First-principles data

Calculations on p-type carriers in AgAsCaO4 (Cmcm) with r2SCAN + SOC yield a thermoelectric power (TEP) at 600 K with doping of 1e+18 per cubic centimetre of 774 μV K⁻¹, a thermoelectric power (TEP) at 600 K with doping of 1e+19 per cubic centimetre of 576 μV K⁻¹, a thermoelectric power (TEP) at 600 K with doping of 1e+20 per cubic centimetre of 378 μV K⁻¹ and a thermoelectric power (TEP) at 600 K with doping of 1e+21 per cubic centimetre of 187 μV K⁻¹.